## In2GaAlSb4 (Pm)
LDA results
remark: without LO-TO splitting
highest phonon wavenumber at q = 0 (without LO–TO splitting): 312 1/cm

## MoNiSi2 (P4/nmm, no. 129)
PBEsol results
ΔE_f: -0.6 eV per atom

## InGaTe (P3m1, no. 156), -2% [0001] uniaxial strain
PBEsol results
volume per atom: 26 A^3/atom

## FeGa2Si (P63/mmc, no. 194)
r2SCAN results
lattice constant a: 3.974 Å
unit cell dimension c: 7.870 Å
crystal density: 6.892 g/cm^3
avg. NN distance r_NN: 2.439 Å
minimum distance from Fe to its nearest neighbors: 2.294 Å
maximum distance from Fe to its first-shell neighbors: 2.662 Å

## Sc4HfTaCo6 (I4/mmm, no. 139)
SevenNet-0 (machine-learned potential) results
remark: without LO-TO splitting
highest phonon wavenumber at q = 0 (without LO–TO splitting): 205 1/cm

## ordered Zr0.5Ti0.5NiGe2 (P4mm, no. 99), at a pressure of 15 GPa
MS0 results
remark: doubtful: the cell isn't fully relaxed
volume per atom: 14 A^3/atom

## VMoSi2 (Pmm2, no. 25), keeping the TiMoSi2 lattice
LDA results
electronic DOS in a window of about ±0.2 eV centered on the Fermi energy: 0.770 states/eV per atom
mean Fermi velocity ⟨v_F⟩: 4.092 10⁵ m/s

## Y2LuAlO (P4/mmm, no. 123), at a pressure of 5 GPa
optB86b-vdW results
volume per atom: 19 A^3/atom

## ScPtPdZn (I-4m2, no. 119)
r2SCAN results
phonon contribution to the basal-plane electrical resistivity at 300 K: 24.24 uOhm cm
e-ph resistivity at 300 K (I ∥ c): 4.744 uOhm cm
total EPC strength λ: 0.217
electronic mean free path ℓ at 300 K: 13.56 nm

## PbCd3Se4 (Cm, no. 8)
PET-OMAD-S (machine-learned potential) results
ΔE_f: -0.5 eV per atom

## Ta4W2Mo3 (P-3m1)
PBEsol+DMFT results
calculated band gap: 0.0 eV

## La3SbAs2 (Immm, no. 71)
PET-OMAD-S (machine-learned potential) results
volume per atom: 31 A^3/atom